Simulation summary

* [TiF4(H2O)2]⁻ anion in water, octahedral, doublet: B3LYP-D4/C-PCM with 12 explicit outer waters mean Ti–F bond distance 1.950 Å, average titanium–water bond length 2.199 Å, number of H-bonds donated by the solute to the outer waters 4, number of solute–outer water hydrogen bonds with the solute as acceptor 6
* aqueous [TiF2(OH)3(H2O)]⁻, octahedral, singlet: B3LYP-D4/C-PCM with 12 explicit outer waters mean Ti–F bond distance 1.961 Å, average Ti–OH bond length 1.860 Å, average titanium–water bond length 2.506 Å, number of H-bonds donated by the solute to the outer waters 5, number of solute–outer water hydrogen bonds with the solute as acceptor 8